Simulation summary

Within r2SCAN, orthorhombic TaNb2 (Cmmm) is found to have a states at the Fermi level per eV per atom of its element (Ta 5d) of 1.15 and a states at the Fermi level per eV per atom of its element (Nb 4d) of 1.15.

hexagonal TiV2 (P63/mmc) was studied in r2SCAN, where its states at the Fermi level per eV per atom of its element (Ti 3d) equals 1.34 and its states at the Fermi level per eV per atom of its element (V 3d) equals 1.17.